First-principles data

When the (112) surface of tetragonal CaNi$_2$Si$_2$ (space group I4/mmm, #139) (treated as non-magnetic) is calculated with r²SCAN, the work function φ is 3.86 eV.

We ran r2SCAN+rVV10 on the (001) surface of tetragonal CsPt$_5$GaPb$_2$ (space group P4/mmm, #123) and found that its work function φ is 1.50 eV.

We ran r2SCAN+rVV10 on the (110) surface of cubic LaPt$_4$In (space group F-43m, #216) and found that its work function φ is 4.07 eV.

We ran PBE on the (100) surface of Cs7Li2Si2O8 (space group P-1) and found that its work function φ is 1.79 eV.

When the (111) surface of CeIr (space group Cmcm) is calculated with r2SCAN+rVV10, the work function φ is 3.38 eV.

When the (110) surface of cubic Au$_2$ZrGa (space group Fm-3m, #225) is calculated with r²SCAN, the work function φ is 4.45 eV.

When the (001) surface of tetragonal BaRhPb (space group P4/nmm, #129) is calculated with PBE, the work function φ is 1.77 eV.

When the (10-12) surface of hexagonal SrPdAs (space group P6$_3$/mmc, #194) is calculated with r²SCAN, the work function φ is 3.87 eV.

We ran r2SCAN+rVV10 on the (111) surface of LiNi2Sn (space group Fm-3m) (no spin) and found that its work function φ is 3.13 eV.

We ran PBE on the (110) surface of CaC2-type LuC2 (space group I4/mmm) and found that its work function φ is 2.68 eV.

When the (211) surface of Sr2PdPt (space group Fm-3m) is calculated with PBE, the work function φ is 2.74 eV.

When the (001) surface of orthorhombic LiBaPt (space group Pnma, #62) is calculated with r²SCAN, the work function φ is 2.16 eV.